Computed values

Calculations on trigonal GdYO3 (P3m1) with PBEsol (remark: doubtful) yield a conduction-band effective mass of 7.83 m_0.
Calculations on tetragonal Bi2VAsO8 (I-4) ((110)-plane biaxial strain: +1.6%) with PBEsol (remark: doubtful) yield a conduction-band effective mass of 2.42 m_0.
With PBE, we obtain for monoclinic GeSi3O8 (C2/m) ((100)-plane biaxial strain: +1.5%) a conduction-band effective mass of 0.39 m_0.
With PBE, we obtain for triclinic Rb4SnO4 (P-1) (+3% axial strain in the [100] direction) a conduction-band effective mass of 0.40 m_0.
Calculations on cubic dilithium sulfide (Li2S) (Fm-3m) (at the lattice parameters of Li2Se) with r2SCAN+D3(BJ) yield a conduction-band effective mass of 0.42 m_0.
With rSCAN, we obtain for cubic carbon (C) (Ia-3) ((110)-plane biaxial strain: +1.2%) a conduction-band effective mass of 0.41 m_0. Experiment gives unstrained C (diamond, Fd-3m) an electron mass of 0.386 m_e (single crystal, conductivity, time-resolved cyclotron resonance).
Calculations on LiBiO3 (R-3c) (at 7.5 GPa) with r2SCAN yield a conduction-band effective mass of 0.56 m_0.
Calculations on trigonal HfZrSnS6 (P3m1) with PBE+D3(BJ) yield a conduction-band effective mass of 0.54 m_0.
Calculations on W3MoO12 (P4/mmm) with PBE (remark: doubtful: the gap is so narrow that the bands may be inverted) yield a conduction-band effective mass of 0.22 m_0.
With PBE, we obtain for Sc2InGaO6 (R3) (-3% uniaxial strain along [0001]) a conduction-band effective mass of 0.39 m_0.
With PBE, we obtain for tetragonal Pb2AlTaO6 (P4/mmm) ((001) in-plane biaxial strain of +1%, no out-of-plane cell relaxation) (remark: doubtful) a conduction-band effective mass of 0.44 m_0.
With PBEsol, we obtain for cubic Cs4CdPb3Br12 (Im-3m) ((001)-plane biaxial strain: -1.2%) a conduction-band effective mass of 0.28 m_0.
Calculations on orthorhombic chromic anhydride (CrO3) (Ama2) with LDA (remark: doubtful) yield a conduction-band effective mass of 6.55 m_0.
Calculations on ScH2F (P4/mmm) with SCAN yield a conduction-band effective mass of 0.92 m_0.
Calculations on Pb2ZrTiO6 (Pmm2) (-2.4% biaxial strain in the (010) plane) with LDA (remark: doubtful) yield a conduction-band effective mass of 0.84 m_0.
Calculations on orthorhombic Al7P3Sb4 (Imm2) with PBE yield a conduction-band effective mass of 0.22 m_0.
With PBE+D3(BJ), we obtain for wurtzite gallium mononitride a conduction-band effective mass of 0.16 m_0. As measured, it has an electron mass of 0.2 m_e.
With PBE, we obtain for ScAlO3 (C2/c) (at 8 GPa) a conduction-band effective mass of 2.24 m_0.
Calculations on SnPtS4 (P2/m) with optB88-vdW yield a conduction-band effective mass of 0.48 m_0.
Calculations on wolframite-type magnesium wolframate with PBEsol yield a conduction-band effective mass of 2.27 m_0.
Calculations on Sc3Al2N5 (R-3m) with PBEsol yield a conduction-band effective mass of 0.32 m_0.
With PBE, we obtain for orthorhombic Ba3AlAs3 (Cmce) a conduction-band effective mass of 0.67 m_0.
Calculations on rhombohedral GaAlO3 (R3c) (P = 2.5 GPa) with rev-vdW-DF2 yield a conduction-band effective mass of 0.33 m_0.
With PBE+D3, we obtain for Mg2GeSiN4 (P21) a conduction-band effective mass of 0.30 m_0.